DFT results

Crystal; Symmetry; Method; Result
tetragonal Ag4 Au1 Te5; I4/m; r²SCAN+rVV10; states at Fermi level with spin-orbit coupling 0.51 per eV per atom
trigonal Co1 Cu1 Ni1; P3m1; r2SCAN; "electrons per atom (filled shells, Co 3d) 7.7; band centre from the Fermi level (filled shells, Co 3d) -2.91 eV; electrons per atom (filled shells, Ni 3d) 8.8; band centre from the Fermi level (filled shells, Ni 3d) -2.19 eV; electrons per atom (filled shells, Cu 3d) 9.8; band centre from the Fermi level (filled shells, Cu 3d) -3.12 eV"
C12H22O6Zn; P-1; r²SCAN+rVV10 shifted to the HSE06 gap; "refractive index at long wavelengths 1.64; electronic permittivity 2.68; refractive index at 589 nm 1.67; birefringence at long wavelengths 0.247; birefringence at 589 nm 0.296; Abbe number 26"
V6Ni7; R-3m; r2SCAN; "mean Bader basin volume (V) 11.1 Å³; mean Bader basin volume (Ni) 12.4 Å³"